Q: What does RPBE give for a ZrMn6Ge6(0001) slab (P6/mmm)?
A: The H adsorption energy (RPBE) is -0.68 eV, the Cl adsorption energy (RPBE) is -0.97 eV and the hydrogen adsorption energy minus chlorine adsorption energy calculated with the RPBE functional is 0.29 eV.

Q: What does RPBE give for LaGeBi (Cmcm) (remark: +0.18 eV on another face)?
A: The H adsorption energy (RPBE) is -0.36 eV.

Task: estimate the RPBE result for the (0001) surface of Hf2Pd3Zn (P-3m1).
Answer: H adsorption energy (RPBE) -0.11 eV

Q: What does RPBE give for a Zn3CrN4(010) slab (Pmn21)?
A: The H adsorption energy (RPBE) is -0.52 eV.

Task: estimate the RPBE result for a Nd2Cd7(0001) slab (P-3m1).
Answer: H adsorption energy (RPBE) 0.14 eV, ΔE_ads(OH) at the RPBE level -0.10 eV and RPBE-calculated ΔE_ads(H) − ΔE_ads(OH) 0.24 eV

Task: estimate the RPBE result for the (0001) surface of Ni2Sn (P63/mmc) (slab: large).
Answer: H adsorption energy (RPBE) -0.06 eV, S adsorption energy (RPBE) -1.20 eV and hydrogen adsorption energy minus sulfur adsorption energy calculated with the RPBE functional 1.14 eV

Task: estimate the RPBE result for Pd4AlSi (Pmc21) (slab: large) (remark: −0.04 eV on another face).
Answer: H adsorption energy (RPBE) -0.40 eV

Q: What does RPBE give for an ordered Ga0.5Al0.5Sb(11-20) slab (R3m) (remark: relaxed again to a volume 11% larger than its try's)?
A: The H adsorption energy (RPBE) is 0.50 eV.